Sm2Mo2O7 (Fd-3m) by r2SCAN (remark: 4f moments left out) → largest atomic moment 1.16 μB, magnetisation 0.33 T, size of the spin polarisation at Fermi level 100 %, lead of parallel spins over the best other order 51 meV per magnetic atom
FeTa<sub>2</sub>VO<sub>8</sub> (Imm2) by r²SCAN+U → largest atomic moment 3.99 μB, magnetisation 0.26 T, lead of parallel spins over the best other order -67 meV per magnetic atom
Cr3C (Pnma) by r2SCAN → largest atomic moment 1.24 μB, magnetisation 0.01 T, size of the spin polarisation at Fermi level 15 %, lead of parallel spins over the best other order -9 meV per magnetic atom
Sr<sub>3</sub>Ir<sub>2</sub>O<sub>9</sub> (Cm) by r2SCAN → largest atomic moment 0.94 μB, magnetisation 0.00 T, lead of parallel spins over the best other order -126 meV per magnetic atom